DFT results

Crystal & Space group & Case & Theory & Remark & Substitution energy [eV] \\
\hline
Ti2Rh & I4/mmm & Ta substituting for Rh, 1 in 9 & r2SCAN+SOC & doubtful: it includes the strain energy of another functional's geometry & 2.84 \\
monoclinic Ga$_5$AlAsSb$_5$ & #6 & Ge substitutional on Ga (Ge$_\text{Ga}$) (site 5 of 5), 1 in 20 & PET-OMat-S+D3(BJ) (machine-learned potential) & - & 0.85 \\
trigonal Ni$_2$AuInSb & #156 & Sn substitutional on Sb (Sn$_\text{Sb}$), 1 in 6 & r2SCAN meta-GGA & - & -0.13 \\
tetragonal Cu$_2$ZnGeTe$_4$ & #82 & Si substitutional on Te (Si$_\text{Te}$), 1 in 16 & r2SCAN+SOC & doubtful: it includes the strain energy of another functional's geometry & 1.77 \\
monoclinic Ru$_2$O$_5$ & #15 & C substitutional on O (C$_\text{O}$) (site 3 of 3), 1 in 20 & HSE06 hybrid DFT & - & 3.88 \\
monoclinic Bi$_3$InTe$_6$ & #8 & Sb substitutional on Bi (Sb$_\text{Bi}$) (site 3 of 3), 1 in 9 & DFT-LDA & doubtful: it includes the strain energy of another functional's geometry & 0.25 \\
hexagonal CeIrAlH$_2$ & #194 & N substitutional on H (N$_\text{H}$), 1 in 12 & SevenNet-0 (machine-learned potential) & - & -0.64 \\
La2Pd4AgSb3 & C222 & Sn substituting for Sb (5-fold site), 1 in 9 & GGA-PBEsol & - & 0.31 \\